Task: estimate the r2SCAN+rVV10 result for RuCp2 adsorbed on diamond(111), with one H on each top C atom (coverage 1.14 per nm², intact).
Answer: min. nonbonded d(H···H), adsorbate-surface 2.25 angstrom

Q: What does r2SCAN+rVV10 give for SiMe2(NMe2)2 adsorbed on 4H-SiC(0001), with one H on each top Si atom (undissociated, 1.02 molecules/nm²)?
A: The min. nonbonded d(H···H), adsorbate-surface is 2.28 angstrom and the largest Si-N bond length change upon adsorption is 0.010 angstrom.

Q: What does r2SCAN+rVV10 give for SiMe4 adsorbed on GaN(0001), with OH on three in four of the top Ga atoms and H2O on the rest (undissociated, 0.95 molecules/nm²) (remark: the slab has an unscreened polarization field; the surface is metastable, as it has a lower form)?
A: The min. nonbonded d(H···H), adsorbate-surface is 1.98 angstrom.